## O-site N dopant in amorphous InGaZnO (In/Ga/Zn = 2/3/1), at an O site originally bonded to Ga at 1.86 Å, In at 2.05 Å, Ga at 2.23 Å, Fermi level at the conduction band minimum, against ½N2 and ½O2
DFT (r2SCAN) results
remark: a learned potential made the glass; not checked against measurements, and a related check on crystals missed; a single hole may be bound too weakly; one site in one model; may include the glass's own relaxation
energy required to form the defect in charge state 0: 4.45 eV

## freestanding (111)-oriented Hf0.5Zr0.5O2 thin film 5 cation layers thick, cut from the ferroelectric orthorhombic Pca2_1 phase, polarization along c, Hf and Zr on alternating planes, (1×2) surface cell of 91 Å² with 3 OH⁻ bound to the positive side and 3 H⁺ to the negative side
r²SCAN+rVV10 results
remark: not checked against measurements
effective coordination number in cation layer 1, counted from the positively polarized surface: 5.8
effective coordination number in cation layer 2, counted from the positively polarized surface: 6.9
effective coordination number in cation layer 3, counted from the positively polarized surface: 6.7
effective coordination number in cation layer 4, counted from the positively polarized surface: 6.7
effective coordination number in cation layer 5, counted from the positively polarized surface: 5.9

## gallium(III) nitride, diffusion of the O_N-V_N complex, path: the lowest for long-range travel within one plane, charge +2
hybrid DFT (HSE06) results
remark: the pair may not be bound; a rival form or path lies close; not checked against measurements
lowest principal value of the elastic dipole difference, saddle point minus orientation-averaged ground state (positive = expansive): -0.5 eV
intermediate principal value of the saddle-point elastic dipole tensor relative to the orientation-averaged ground state (positive = expansive): 7.5 eV
largest principal value of the saddle-point elastic dipole tensor relative to the orientationally averaged ground-state dipole tensor (positive for lattice expansion): 18.3 eV

## Co single atom + 2 V_Se2 (adjacent columns) in free-standing 1H-MoSe2 monolayer, saddle-point geometry for through-sheet diffusion
r²SCAN+rVV10 results
deformation energy, E_def, of the 2D sheet: 1.72 eV

## CsCl-type ruthenium aluminide, Sb_Ru center
RPBE results
remark: not checked against measurements
Ω_rel: 9.8 Å^3
formation energy sensitivity to equibiaxial tensile strain in the (001) plane, ∂E_form/∂ε: -126 meV/%
formation energy change per unit tensile strain under [100] uniaxial stress: -43 meV/%

## atomic hydrogen on the bare NiO(100) surface, adsorbate loading of 0.73 per nm²
r²SCAN+rVV10 results
remark: not checked against measurements; no Hubbard U
energy of adsorption, negative when adsorption is favorable: -1.58 eV
adsorption energy relative to ½ H2: 0.75 eV

## gas-phase reaction Zr(NHtBu)(OMe)3 → Zr(NH2)(OMe)3 + Me2C=CH2
ωB97M-V//PBE0-D3(BJ) results
remark: not checked against measurements
reaction enthalpy change, ΔH_rxn (298 K): 69.2 kJ/mol
ΔGr at 298 K and 1 bar: 12 kJ/mol
ΔGr at 500 K and 1 bar: -29 kJ/mol
ΔGr at 700 K and 1 bar: -70 kJ/mol

## amorphous oxide with a metal composition of In:Ga:Zn = 10:1:1, O atom (bonded to 2 In and 1 Zn; to 3 In and 1 Zn without the defect; 1.85 Å from the defect) at interstitial H (charge -1; as a hydroxyl; nearest metals In at 2.6 Å, Zn at 2.6 Å, In at 2.7 Å, In at 2.8 Å and Zn at 2.9 Å)
LAK on r²SCAN geometries results
remark: such values missed their lab check; a learned potential made the glass; it may ionize in a larger cell; metals trap two of the electrons, and in HSE06 such forms are almost never as stable as charge +1
C_Q(¹⁷O): 3.58 MHz

## the reaction cyclo[CH2CH2CH2CHCH2CH2CHCH]* → cod* + H* on Ir(211), cod: 1,5-cyclooctadiene
rev-vdW-DF2 results
remark: not checked against measurements
reaction energy relative to isolated adsorbed species, without coadsorbate interactions: -0.74 eV

## gaseous VOBr2⁻, triplet, anion of: dibromooxovanadium
ωB97X-D3(BJ) results
ZPE: 0.123 eV

## germanium, O_i–H_i pair, ground-state configuration in each charge state
DD-r²SCAN results
minimum eigenvalue of the elastic dipole tensor P(q = +1), electron chemical potential at the VBM (positive for a defect that expands the host): 4.4 eV
intermediate principal component of the defect elastic dipole in charge state +1, Fermi energy at the valence-band maximum, positive for a defect that expands the host: 5.2 eV
elastic dipole tensor, max. principal value (q = +1, EF at VBM, > 0 for expansion): 17.2 eV

## fluorine loss from adsorbed SiCl2F (SiCl2F* → SiCl2* + F*) on the Mo/Si-terminated (110) slab of tetragonal MoSi2
rev-vdW-DF2 results
remark: not checked against measurements
reaction energy relative to isolated adsorbed species, without coadsorbate interactions: 0.71 eV

## excess oxygen atom in a-Ti35Si22N43, in one cell, at the highest saddle of the easiest endless path, with nearby atoms Si 1.83, Ti 1.94, Ti 2.04, Ti 2.13 Å away, without zero-point energy
DFT (r2SCAN) results
remark: not checked against measurements; for H in metallic glasses such barriers are mostly above the measured ones; a learned potential made the glass
permeation activation energy (per atom, referenced to gas-phase triplet O2): -1.89 eV
activation barrier for diffusion: 2.04 eV

## a-Al2O3 with an areal fluorine density of 7.2×10¹⁴ cm⁻², ligand transfer F* + AlH(CH3)2 → H* + AlF(CH3)2, which hands H to a top Al atom (originally bonded to 2 O and 2 F), surface area of 1.11 nm² per cell
HSE06-D3(BJ)//r²SCAN+rVV10 results
remark: not checked against measurements; one patch of a glass that a learned potential made; the surface is metastable, as it has a lower form
pre-reaction adsorption energy, negative for a bound state: -1.91 eV
ΔE (separated reactants → separated products): -0.15 eV

## amorphous oxide with a metal composition of In:Ga:Zn = 3:1:2, Zn atom (bonded to 4 O; to 5 O without the defect; 1.99 Å from the defect) at an O vacancy (charge 0; the missing O was bonded to 1 In and 3 Zn; nearest metals In at 1.7 Å, Zn at 2.0 Å, Zn at 2.3 Å, Zn at 2.5 Å and Zn at 3.4 Å)
LAK on r²SCAN geometries results
remark: such values missed their lab check; a learned potential made the glass; it may ionize in a larger cell
electric quadrupole interaction constant C_Q(⁶⁷Zn): 12.7 MHz

## gallium zinc oxide (amorphous, 1 Ga per 5 Zn), Zn atom (neighbours O at 1.87, 1.91 and 2.00 Å; nearest metal Zn at 2.87 Å; 4.93 Å from the defect) at an O vacancy holding one H (charge 0; as H on metal; the missing O was bonded to 4 Zn; nearest metals Zn at 1.8 Å, Zn at 1.8 Å, Zn at 2.2 Å, Zn at 2.7 Å and Zn at 3.3 Å)
LAK on r²SCAN geometries results
remark: a learned potential made the glass; it may ionize in a larger cell; this form is never the stable one in HSE06
s-orbital spin population in the atom's PAW sphere: 0.003 electrons
p-electron spin moment of the atom within its PAW sphere: 0.001 electrons
d-projected spin population within the atomic PAW sphere: 0.001 electrons

## [NbO(OH)3(H2O)2](aq) + NH2OH(aq) = [NbO(NH2OH)(OH)3(H2O)](aq) + H2O, ligand, in any protonation state: hydroxylamine
LC-ωPBE-D3(BJ)/SMD//B3LYP-D4 with no outer waters results
remark: not checked against measurements, and ωB97M-V/SMD's mean absolute error on binding constants is 8.1 log units
logarithm of the equilibrium constant (log_10 K) at 25 °C: 3.6

## gas-phase electron-impact dissociative ionization BH(NH2)2 + e⁻ → H⁺ + B(NH2)2 + 2e⁻
CCSD(T)//ωB97X-D3(BJ) results
remark: not checked against measurements
0 K thermochemical limit for the reaction: 18.17 eV

## amorphous In-Ga-Zn oxide (In:Ga:Zn = 2:1:1), In atom (bonded to 5 O; to 4 O without the defect; 2.93 Å from the defect) at interstitial H (charge +1; as a hydroxyl; nearest metals Zn at 2.3 Å, In at 2.6 Å, In at 2.7 Å, In at 2.9 Å and In at 2.9 Å)
HSE06 on r²SCAN geometries results
remark: such values missed their lab check, which had only other elements; a learned potential made the glass; the sign means little, as η is near 1
¹¹⁵In quadrupolar coupling constant C_Q: -347 MHz

## a Ga vacancy with added 2 H near the interface of amorphous Al2O3 on amorphous InGa3Zn2O8, 2.2 Å into the amorphous InGa3Zn2O8 from interface 1
hybrid DFT (HSE06) results
remark: one site in one model; this method missed its lab check
isotropic 17O hyperfine splitting constant of the atom bearing the most spin density, in the 0 charge state: -44.9 MHz

## pristine (0001) facet of Ru, ordered monolayer of the thiol C11H24OS (R-SH → RS* + ½ H2, R = 11-hydroxyundecyl), 1-molecule cell, 3.97 molecules/nm²
r²SCAN+rVV10 on rev-vdW-DF2 geometries results
remark: not checked against measurements
energy of reaction per attached molecule starting from the unfunctionalised substrate and the gas (negative if downhill): -3.31 eV
φ (uncoated substrate): 5.17 eV

## elementary step AlHBr* + * → AlBr* + H* on W(110)
optB88-vdW//rev-vdW-DF2 results
remark: this method puts whole depositions too far uphill
reaction energy relative to isolated adsorbed species, without coadsorbate interactions: -0.14 eV

## gas-phase ion-pair dissociation e⁻ + C3F3 → CFCCF⁺ + F⁻ + e⁻, parent molecule: trifluoropropargyl radical
ωB97M-V//ωB97X-D3(BJ) results
remark: not checked against measurements
0 K thermochemical limit for the reaction: 10.26 eV

## the aqueous cleavage of the Si-N bond of Si(NHSiH3)2(NH2)-NHSiH3 (a cluster model of silicon nitride) by HF with H3O⁺, 3 further explicit waters, etchant at 1 mol/L, its parts already together, associative path
ωB97M-V/SMD//B3LYP-D4 results
remark: this method missed its lab check
product complex (PC) electronic energy relative to infinitely separated reactants: -199.4 kJ/mol